DFT results

Crystal	Space group	Case	Functional	Remark	Result
beta-calcium tetraborate	-	Cl_O defect, site 2a at 0 0.78 0.6	DD-RSH-CAM	further charges may be stable	transition level ε(+/-) measured from the VBM 7.20 eV; transition level ε(+/-) measured down from the CBM 3.83 eV
monoclinic GaAuS2	Cc, #9	Ga_i defect	r2SCAN with HSE06 band edges	-	number of unpaired electrons in the +2 charge state 1; number of unpaired electrons in the +1 charge state 0.00; number of unpaired electrons in the -1 charge state 0.00
Na2Cu5Si4O14	P-1	(122) surface, ending in O (out of SiO) over O, Si, Si (out of SiO) and O, from the bulk band edges	r2SCAN	-	ionization energy 6.44 eV
Sr2BN2Cl	Pnma	(100) surface, ending in Cl over Sr, from the bulk band edges	HSE06	-	ionization energy 4.73 eV
FeScO2Br2	Pmm2	-	r2SCAN+U+rVV10	-	average volume per atom 19.1 A^3/atom
monoclinic PdSeO3 (palladium(II) selenite)	C2/m, #12	C_O defect, site 4i at 0.11 0 0.87	r2SCAN+rVV10 with HSE06 band edges	-	transition level ε(0/-) measured from the VBM 1.30 eV; transition level ε(0/-) measured down from the CBM 0.89 eV
orthorhombic KN3H8(100)	C2221, #20	top layer a half-occupied layer of K, then 2 H, from the bulk band edges	r2SCAN+rVV10	-	CBM depth below vacuum 0.23 eV
tetragonal BaSe3 (barium triselenide)	P-421m, #113	As_Se defect, site 2c at 0 0.5 0.17	r2SCAN+rVV10 with HSE06 band edges	-	number of unpaired electrons in the +1 charge state 0.00; number of unpaired electrons in the 0 charge state 1; number of unpaired electrons in the -1 charge state 0.00
monoclinic Ag2PO3F (silver fluorophosphate)	C2/c, #15	(100) surface, top layer O (out of OF), then P, O, F (out of OF) and Ag, from the bulk band edges	HSE06	-	ionization energy 8.27 eV
monoclinic InGaZnO4 (indium gallium zinc oxide)	P2/m, #10	V_Ga-V_O complex, an ordered alloy	HSE06	v_Ga can rearrange into a lower defect	E_b ((V_Ga–V_O)′ formed from V_Ga′′′ + V_O••, positive if bound) 3.10 eV
smirnite (Bi2O5Te)	-	H_i defect	HSE06	further charges may be stable	transition level ε(+/-) measured from the VBM 3.04 eV; transition level ε(+/-) measured down from the CBM 0.11 eV
Al7BN8	Cm	interstitial C, in the growth that favours it most	r2SCAN with HSE06 band edges	-	energy of defect formation with the Fermi level at the gap centre 4.16 eV